DFT results

According to PET-OMat-S (machine-learned potential), ordered Ba0.5Sr0.5WO4 in I-4 has a VRH shear modulus G of 25.04 GPa, a Young's modulus (Voigt–Reuss–Hill average) of 65.58 GPa, a highest phonon frequency at q = 0 for the cell used in the calculation of 868.3 cm^-1, an energy relative to the composition-weighted average of BaWO4 and SrWO4 in their I41/a forms of 9.810 meV per atom, a Poisson's ratio (Voigt–Reuss–Hill average) of 0.309 and an aggregate compressional wave velocity V_P of 3.878 km s⁻¹.